DFT (PBE) run on SSeSi, As incorporated on the Se sublattice in a sheet, substitution level 1/12 (remark: doubtful: it includes the strain energy of another functional's geometry) finished: substitution energy = 1.80 eV
PET-MAD-S 1.6 (machine-learned potential) run on zinc silicon nitride (ZnSiN2) (R3m, No. 160), Ga incorporated on the Si sublattice, (0001) biaxial strain ε∥ = -1.6% (ordered-cell indexing), 1 of 7 sublattice sites finished: substitution energy = 1.30 eV
DFT (PBE) run on ordered Al0.75In0.25N (P-43m, No. 215), Zn incorporated on the In sublattice, substitution level 1/4 finished: substitution energy = 1.05 eV
r2SCAN meta-GGA run on GaAl4P5 (Cm), As substituting for P (site 3 of 5), 1 in 15 (remark: doubtful: it includes the strain energy of another functional's geometry) finished: substitution energy = 0.25 eV
MACE-MPA-0 (machine-learned potential) run on ordered RuGe0.75Si0.25 (R3, No. 146), Ga incorporated on the Si sublattice, substitution level 1/4 finished: substitution energy = 0.54 eV
rev-vdW-DF2 run on MoSe4Ta (P-6m2, No. 187), Fe incorporated on the Ta sublattice, substitution level 1/4 (remark: doubtful) finished: substitution energy = 1.13 eV
BLYP run on niobium carbide (NbC) (I4/mmm, No. 139), B incorporated on the C sublattice, +1.6% biaxial strain in the (001) plane, 1/16 doping (remark: doubtful: it includes the strain energy of another functional's geometry) finished: substitution energy = 0.24 eV
PW91 run on Ga4AsN3 (P-43m), Pb substituting for Ga, 1 in 16 (remark: doubtful: it includes the strain energy of another functional's geometry) finished: substitution energy = 2.24 eV